Simulation summary

Within r²SCAN, TiSi2/BeTe(110) is found to have an energy per unit interface area of 1.20 J/m2.
Within r²SCAN, GdSi2/ZnS(110) is found to have an energy per unit interface area of -0.90 J/m2.